Calculated properties

Task: estimate the r2SCAN + T-matrix and Boltzmann transport result for Fe on C's site in 3C-SiC (F-43m) (charge +2, 2 unpaired electrons, Fe relaxed off the site, like an interstitial beside a vacancy, no free-carrier scattering, 1e20 defects/cm³) (remark: this method missed its lab check on dopants that give free carriers; the defect's scattering is probably a little low; leaves out scattering by the defect's spin or reorientation; may not be converged in the phonon mesh).
Answer: lattice thermal conductivity at 300 K with a boundary scattering length of 20 nm 26.9 W/m·K, lattice thermal conductivity at 300 K with a boundary scattering length of 100 nm 52.5 W/m·K and lattice thermal conductivity at 300 K with a boundary scattering length of 1000 nm 81.0 W/m·K